Simulation summary

crystal; space group; system; functional; remark; result
amorphous Al₂O₃ on the (2̄01) surface of β-Ga₂O₃; -; "O atom (bonded to 2 Al at 1.76 to 1.86 Å and 1 Ga at 2.12 Å; 2.5 Å from the defect's centre; 1.2 Å into the amorphous Al2O3 from the interface) at interstitial H (charge -1; 1.1 Å into the amorphous Al2O3 from the interface) in a stack"; HSE06 ΔSCF; "atoms' shifts narrowly missed their lab check; one small model of the interface; the glass has partly ordered; includes this model's interface dipole"; O 1s binding-energy shift (ΔEB) with respect to the average line in the β-Ga₂O₃ without the defect -0.66 eV
gas-phase dissociative electron attachment e⁻ + MgCp(NHMe) → Mg(NHMe)⁻ + Cp; -; -; CCSD(T)//ωB97X-D3(BJ); not checked against measurements; thermochemical threshold at 0 K 2.53 eV
reaction N2H4* → 2 NH2* on Ru(10-15) precovered with 1.2 dmbd per nm²; -; 1.69 nm² cell, dmbd: 2,3-dimethylbutadiene; r2SCAN+rVV10//rev-vdW-DF2; the same calculation in rev-vdW-DF2 missed its lab check on clean surfaces' barriers; "forward barrier Ea,fwd, referenced to the adsorbed reactant 0.55 eV; activation energy of the reverse reaction from the separately adsorbed products 3.24 eV"
amorphous indium gallium zinc oxide with an atomic ratio of In:Ga:Zn = 1:3:6; -; O atom (bonded to 1 Ga and 2 Zn at 1.83 to 1.99 Å), quenched structure 8, no defects; r2SCAN with semicore states; "such values missed their lab check; a learned potential made the glass"; oxygen-17 quadrupolar coupling C_Q 4.07 MHz
ordered Ga₀.₅Al₀.₅Sb; P4̄m2; Bi substituting for Al, an ordered alloy; HSE06; "spin-orbit coupling matters here, and is left out; a charge may not be stable"; "(+2/+1) double donor level above the valence band 0.17 eV; (+2/+1) double donor level below the conduction band 0.92 eV"
bare (111)-oriented Ir; -; "band of the rock of GeH3 bonded to Ir (mixed with the bend of IrH bonded to 9 Ir; 2 modes per cell) at the reacting site after the step GeH4 → GeH3* + H*, in-plane cell area of 1.0 nm²"; rev-vdW-DF2; "not checked against measurements; the product may have lower forms"; per-cell infrared absorption intensity for light polarized normal to the surface 0.0 km/mol
O₃ on α-cristobalite SiO₂(101) with 4.9 Si-H/nm²; -; not dissociated, surface concentration 0.61E14 cm-2; rev-vdW-DF2//r2SCAN+rVV10; "not checked against measurements; at best metastable, as a reacted form is lower in r2SCAN+rVV10"; adsorption energy (negative if bound) -0.17 eV
GaAs (gallium arsenide); -; N_As-V_As, spin-polarized, total moment 1 μB at charge state 0 and 0 μB at charge state -1, not the lowest-energy structure but a metastable one at charge state 0; HISS; "one charge is never the lowest (negative U); this method missed its lab check"; "acceptor ionization energy (0/−1) 1.02 eV; (0/−1) acceptor level below the conduction band 0.71 eV"
PtSSe (Se-Pt-S from the bottom) on ZrS₂ bilayer with the ZrS₂ layer on AbC and the PtSSe layer on BcA sites; -; atomic planes listed from the bottom, A/B/C for anions, layers strained to share one in-plane unit cell; HSE06-D3(BJ) on r2SCAN+rVV10 geometries; "not checked against measurements; sensitive to the layer spacing, which this method didn't relax"; relative stacking energy (AbC AbC taken as zero) 33.63 meV per unit cell
HfB₂ (hafnium diboride); P6/mmm, no. 191; Sn_Hf; r2SCAN; -; "Bader charge on Sn 1.13 e; local magnetic moment on Sn 0 μ_B; relaxation volume ΔV_rel 2.7 Å³; closest Sn-B contact 2.56 Å; closest Sn-Hf contact 3.11 Å"
rhombohedral InGaZnO₄ (R3m) with P substituting for 11.1% of the Zn (1.4×10²¹ dopants per cm³); -; crystal with separate Ga and Zn layers, neutral dopants in a periodic supercell, undoped r2SCAN lattice parameters, Cs site symmetry, without SOC; LAK on r2SCAN geometries; "not checked against measurements; the host is distorted throughout the cell; another form is close in energy, and other methods may prefer it; the valence band edge is ill-defined"; "calculated mean energy of the second-lowest impurity band in the gap above the valence band edge 1.24 eV; calculated second-lowest gap impurity band minimum relative to the VBM 1.01 eV; calculated maximum energy of the second-lowest defect band in the gap above the VBM 1.30 eV; occupation of the second-lowest in-gap impurity band 100 %; P character of the second-lowest impurity band in the band gap 30 %; phosphorus-neighbour weight of the 2nd-lowest impurity band in the gap 50 %"
slab of GaN with Si₃N₄-covered polar faces; -; "N atom (bonded to 3 Si at 1.79 to 1.82 Å; 2.4 Å from the defect's centre; 5.0 Å into the amorphous Si3N4 from the interface at the Ga face (0001) of GaN) at an N vacancy (charge -1; 3.7 Å into the amorphous Si3N4 from the interface at the Ga face (0001) of GaN) in a stack"; HSE06 ΔSCF; "atoms' shifts narrowly missed their lab check; one small model of the interface; includes a wider rearrangement of the stack; atoms move off their sites; a lower structure may be missing; includes this model's interface dipole"; N 1s binding energy shift referenced to the average in the interior of defect-free GaN -0.20 eV